monoclinic Ag2SiTe3 (Cc), (010) slab, 6.6 Å thick film by r2SCAN+D3(BJ)-ATM -> VBM depth below vacuum 5.37 eV
orthorhombic Zn2MgSSe2 (Imm2), (100) slab, 9.9 Å thick film by HSE12 -> VBM depth below vacuum 6.67 eV
Li2ZrF6 (P-31m), (10-11) surface, 12.6 Å film by r2SCAN+SOC -> VBM depth below vacuum 10.25 eV
Sr2Cu2ZnO2Se2 (I4/mmm), (100) surface, 8.1 Å film by PBEsol -> VBM depth below vacuum 3.90 eV
rhombohedral Bi2CaS4 (R-3m), two-dimensional (2D) nanosheet, layer count 1 by r²SCAN -> VBM depth below vacuum 6.72 eV
low-cristobalite AlPO4 (C2221), (110) surface, 10.2 Å film by HSE06@PBE -> VBM depth below vacuum 9.44 eV
scheelite-type barium tungstate (I4_1/a), (001) slab, 6.3 Å thick film by HSE06@PBE -> VBM depth below vacuum 7.94 eV
tetragonal RhCaSiN (P4/nmm), (100) slab, 3.9 Å thick film by HISS+SOC -> VBM depth below vacuum 3.61 eV
trigonal SnTi2O6 (P-31m), (11-20) slab, 10.0 Å thick film by optPBE-vdW -> VBM depth below vacuum 7.64 eV
tetragonal La2Mg2Sb2N (I4/mmm), (100) slab, 9.1 Å thick film by r2SCAN+SOC -> VBM depth below vacuum 3.35 eV
monoclinic Cd3Mg2S2Se3 (Cm), (010) slab, 6.3 Å thick film by PBEsol -> VBM depth below vacuum 5.90 eV
PtSnS2Se2, neutral tin-site vacancy (V_Sn) in a sheet, 36 atoms/cell by r²SCAN (remark: doubtful) -> VBM depth below vacuum 5.51 eV
CaY2As2 (P4/mbm), (100) surface, 7.8 Å film by v2-sregTM -> VBM depth below vacuum 3.46 eV
rhombohedral Zn2Be2MgS5 (R3m), (11-20) slab, 7.3 Å thick film by r2SCAN+D3(BJ) -> VBM depth below vacuum 6.47 eV
tetragonal Ag2Cs3Cl3Br2 (I4/mmm), (100) slab, 7.7 Å thick film by LDA -> VBM depth below vacuum 5.15 eV
rhombohedral Cd2Mg2KAs3 (R-3m), (11-20) slab, 4.4 Å thick film by LDA -> VBM depth below vacuum 4.40 eV
monoclinic TbHO2, (010) slab, 3.6 Å thick film by PBEsol -> VBM depth below vacuum 2.45 eV
tetragonal BiBaLi (P4/nmm), (100) slab, 12.4 Å thick film by HSE06 -> VBM depth below vacuum 3.12 eV
NaBGeO4 (I-4), (100) surface, 7.2 Å film by mBEEF -> VBM depth below vacuum 5.43 eV
orthorhombic Hg4PbSe5 (Imm2), (100) slab, 4.4 Å thick film by LDA -> VBM depth below vacuum 5.66 eV
rhombohedral Ge2AlTaO6 (R3), two-dimensional (2D) nanosheet, 2L by r2SCAN+rVV10 (remark: doubtful) -> VBM depth below vacuum 5.72 eV
monoclinic InBi2S4I (C2/m), (010) slab, 3.9 Å thick film by LDA -> VBM depth below vacuum 6.28 eV
monoclinic TaBa2Li3N4 (C2/c), (001) slab, 4.8 Å thick film by HSE06 -> VBM depth below vacuum 2.80 eV
MgPb3S3Se (Cm), (010) surface, 10.2 Å film by r2SCAN+rVV10 -> VBM depth below vacuum 4.84 eV
rhombohedral Zn4CdS2Te3 (R3m), (11-20) slab, 4.2 Å thick film by PBEsol+D3(BJ) -> VBM depth below vacuum 5.71 eV
monoclinic Al6PAs5 (C2), (100) slab, 6.0 Å thick film by PBEsol -> VBM depth below vacuum 5.47 eV
In2PSb (Cm), (010) surface, 6.6 Å film by HSE06 -> VBM depth below vacuum 5.24 eV
PbFCl-type BaFI, (100) slab, 6.9 Å thick film by HSE06@PBE -> VBM depth below vacuum 5.44 eV
double perovskite MnCoY2O6, (010) slab, 11.1 Å thick film by r2SCAN+rVV10 -> VBM depth below vacuum 5.07 eV
rhombohedral RhKSe2 (R-3m), (11-20) slab, 9.6 Å thick film by rev-vdW-DF2 -> VBM depth below vacuum 3.83 eV
monoclinic SnTa2O6 (C2/m), (110) slab, 14.1 Å thick film by HSE06 -> VBM depth below vacuum 6.06 eV
Cs2AgGaCl6 (Fm-3m), (110) surface, 14.3 Å film by HSE06 -> VBM depth below vacuum 7.36 eV